r2SCAN shifted to the HSE06 gap run on NaAc4AuO8 (Cmmm) finished: lowest photon energy with direct absorption coefficient α_dir ≥ 1 μm⁻¹ = 4.25 eV, calculated optical absorption onset relative to E_g = 0.81 eV, lowest photon energy with direct absorption coefficient α_dir ≥ 10 μm⁻¹ = 5.37 eV, optical absorption coefficient for vertical transitions at a wavelength of 589 nm = 0.00 per μm, limiting efficiency of a 0.5-micrometre-thick solar cell based on the direct absorption spectrum = 0.2 %